formula  case  theory  remark  initial-state Bader charge of Ru (no core hole) [e]  final-state Bader charge of Ru, including the core-hole charge [e]
bare RuAl(110)  surface Ru atom (bonded to H, 6 Al and 4 Ru, and to C of the adsorbate; 0.1 Å above the adsorbate-free surface's top heavy atom; one of 2 alike) beside reacted GaEt3 (split into C2H5Ga (on Al and Ru) and 2 × C2H5 (on Ru)), coverage 1.00 per nm²  r²SCAN on r²SCAN+rVV10 geometries  other products may be lower  -1.67  -1.51
Ru(0001), with a quarter layer of O in hcp hollows (2×2)  surface Ru atom (bonded to 9 Ru, and to C of the adsorbate; 1.2 Å below the adsorbate-free surface's top heavy atom) beside intact adsorbed (2,4-dimethylpentadienyl)(ethylcyclopentadienyl)ruthenium, coverage 0.99 per nm²  r²SCAN on r²SCAN+rVV10 geometries  -  0.08  -0.22